HSEsol run on monoclinic Bi2Sb4SeTe8 [C2/m], ultrathin sheet, 2-layer stack finished: calculated minimum direct energy gap = 0.750 eV, harmonic average of the effective mass of holes over crystal directions = 0.545 m_e
DFT-HSE06 run on (001)-oriented orthorhombic IrPTe surface [Pbca], 6.1-Å-thick slab finished: calculated minimum direct energy gap = 1.602 eV
DFT-HSE06 run on (100)-oriented tetragonal AgI4Li2Na surface [I-42m], 6.6-Å-thick slab finished: calculated minimum direct energy gap = 3.536 eV
HISS run on InAl3BAs5 [R3m] finished: calculated minimum direct energy gap = 0.523 eV, harmonic average of the effective mass of holes over crystal directions = 0.264 m_e
DFT (LDA) run on orthorhombic At3La [Cmcm], ultrathin sheet, 2-layer stack finished: calculated minimum direct energy gap = 1.446 eV
DFT-HSE06 run on BeCdSe2 [Pmc21], (010) surface, 13.9 Å film finished: calculated minimum direct energy gap = 2.656 eV
DFT-HSE06 run on (110)-oriented tetragonal GeSi2 surface [I41/amd], hydrogen-terminated film, 6.9 Å thick finished: calculated minimum direct energy gap = 2.350 eV
DFT-HSE06 run on RbGeF2Cl [P21/m], (010) surface, 12.0 Å film finished: calculated minimum direct energy gap = 4.727 eV